First-principles data

* Al2ScInN4 (space group R3m): DFT-PBE directional harmonic mean hole mass ⟨1/m<sub>h</sub>*⟩⁻¹ 0.695 m0
* h-BN, +1.5% [0001] uniaxial strain, lateral dimensions fixed: DFT (LDA) (remark: doubtful) directional harmonic mean hole mass ⟨1/m<sub>h</sub>*⟩⁻¹ 1.099 m0
* Sc<sub>2</sub>O<sub>2</sub>Se (space group I4/mmm, no. 139): rSCAN directional harmonic mean hole mass ⟨1/m<sub>h</sub>*⟩⁻¹ 0.482 m0
* HfSiO4 (space group P-421m), at 2.5 GPa: DFT (r2SCAN) directional harmonic mean hole mass ⟨1/m<sub>h</sub>*⟩⁻¹ 2.122 m0